Calculated properties

With r2SCAN, we obtain for an O atom (bonded to 1 In and 3 Zn; 3.38 Å from the defect) at an O vacancy (charge +2; the missing O was bonded to 2 Ga and 1 Zn; nearest metals Zn at 1.8 Å, Ga at 2.2 Å, Ga at 2.3 Å, Zn at 2.9 Å and Zn at 3.4 Å) in amorphous InGaZnO4 (remark: not checked against measurements; a learned potential made the glass; without the cell's charged background, about 0.2 eV higher per unit of positive charge; with the core hole its sign may differ) an O 1s binding energy shift in the initial-state approximation, relative to the O mean in the pristine film of -0.20 eV and a defect-induced initial-state shift in the O 1s binding energy of the same atom of -0.52 eV.

Calculations on interstitial Cu in tetragonal PbTiO3 (space group P4mm) (with the pure elements as reservoirs) with rev-vdW-DF2 with HSE06 band edges (remark: a lower state may be missing; not checked against measurements) yield a defect formation energy E^f for a mid-gap Fermi level of 2.00 eV and a favored charge state for the Fermi level at the gap center of 1 e.

Calculations on surface-bound CH$_{2}$C(C)CH$_{2}$ on aluminum-terminated θ-CuAl$_{2}$(001) with rev-vdW-DF2 (remark: the surface itself rearranges) yield a minimum adsorbate–surface C–Al distance of 1.95 angstrom, a max. C-C bond length (adsorbate) of 1.48 angstrom and a maximum C-H bond length within the adsorbate of 1.10 angstrom.

With transition-state theory on r²SCAN+rVV10, we obtain for tricarbonyl(cycloheptatriene)molybdenum adsorbed on a full inhibitor layer of bis(dimethylamino)dimethylsilane (bound by SiMe2(NMe2)2 + H* → SiC4H12N* + C2H7N; 2.1 per nm²) on amorphous SiO$_{2}$ with 4.1 OH/nm² (1.45 nm² cell) (remark: not checked against measurements; one patch of a glass that a learned potential made; the slab has a lower form; with estimated vibrations) an Arrhenius activation energy for molecular desorption (250 °C) of 0.73 eV, a log10 of the frequency factor for molecular desorption in s⁻¹ at 250 °C of 17.9, a 150 °C rate constant for desorption as the intact molecule, as log10(k/s⁻¹) of 9.2, a 250 °C rate constant for desorption as the intact molecule, as log10(k/s⁻¹) of 10.9 and a 350 °C rate constant for desorption as the intact molecule, as log10(k/s⁻¹) of 12.0.

With transition-state theory with Eckart tunneling on r²SCAN-D4//ωB97X-D3(BJ), we obtain for the vapor-phase oxidative addition (OA) step Mo(CO)₅ + HCl → MoHCl(CO)₅ (remark: the same calculation in ωB97M-V missed its lab check on rates; part of the path wasn't followed, so the barrier may be higher; overstated, as the saddle lies below the reactants; may be far slower at low pressure) a log10 of the bimolecular rate constant in cm³/(molecule·s) at 100 °C (high-pressure limit) of -11.6, a log10 of the bimolecular rate constant in cm³/(molecule·s) at 200 °C (high-pressure limit) of -11.8, a log10 of the bimolecular rate constant in cm³/(molecule·s) at 300 °C (high-pressure limit) of -11.9 and a log10 of the bimolecular rate constant in cm³/(molecule·s) at 400 °C (high-pressure limit) of -12.0.

With PBE0-D3(BJ)//ωB97X-D3(BJ), we obtain for the gas-phase dissociative electron attachment e⁻ + AlCl(NH2) → AlCl⁻ + NH2 (remark: not checked against measurements) a 0 K thermochemical limit for the reaction of 2.25 eV.

Calculations on a C atom (in C2H8NSi; bonded to 3 H and N; one of 2 alike) of reacted SiH3(NMe2) (split into C2H8NSi (on Co and Si) and H (on Co and Si)) on clean Si-Co-Si trilayer-terminated CoSi$_{2}$(111) (coverage 0.91 per nm²) with r²SCAN ΔSCF on r²SCAN+rVV10 geometries (remark: its lab check passed, but had no case like this; other products may be lower) yield a BE(C 1s) relative to the Fermi edge with single-line experimental calibration of 285.61 eV.

Calculations on the reaction Hf(NMe2)4 → C8H23HfN4* + H* (by C-H scission, on the surface's metal atoms; Hf(NMe2)4 = tetrakis(dimethylamido)hafnium) on Mo(110) with a (2×1) overlayer of 0.5 ML O in threefold hollow sites (1.12 nm² cell) with optB88-vdW//r²SCAN+rVV10 (remark: r2SCAN+rVV10 missed its lab check on barriers; a lower path may exist; crowded by its periodic images; other bonds change too; the adsorbed molecule has a nearly broken bond) yield a reaction barrier from the adsorbed state of 0.82 eV.